With PET-OMAD-S (machine-learned potential), we obtain for La4N2S3 (Pnnm) (remark: doubtful: it relaxed to a cell whose proportions differ from the given one's by over 8%) an atomic volume of 24.1 Å³/atom. Calculations on Sb_{Mo} (site 2 of 2) in Mo2NbS8Ti (P3m1) (1 in 6) with LDA yield a near-Fermi-level density of states (DOS, window half-width ≈ 0.4 eV) of 0.411 states/eV per atom.